Calculated properties

| crystal | symmetry | theory | result |
|---|---|---|---|
| InGa3Se3S | P3m1, trigonal | PBE+D3(BJ) | wavenumber of the lowest-lying optical phonon at the Brillouin zone centre (negative if imaginary) 18.96 cm^-1 |
| AlInO3 | R3c, rhombohedral | DFT-PBEsol | wavenumber of the lowest-lying optical phonon at the Brillouin zone centre (negative if imaginary) 144.9 cm^-1; average ε∞ 4.213 |